Computed values

LAK gives YLuHf4Zr2 [Pmm2, no. 25] (remark: doubtful: it includes the strain energy of another functional's geometry) an energy of mixing from LuHf2Zr and YHf2Zr in the P-6m2 structure of 1.194 meV/atom.